germanium-I, Cd_Ge, at the measured lattice, charge -1, spin 1/2, about Cs symmetry, nucleus: Cd with 4 Ge at 2.51 to 2.58 Å, part of the defect, 2.58 Å from the atom with the most spin; r2SCAN on HSE06 geometries (remark: probably depends on the cell's size; sensitive to the k-mesh; rough, as it's sensitive to the k-mesh; the isotropic part lacks core polarization); A_iso(¹¹¹Cd) 79.4 MHz; axial hyperfine parameter b of ¹¹¹Cd (defined by A∥ = a + 2b) -43.0 MHz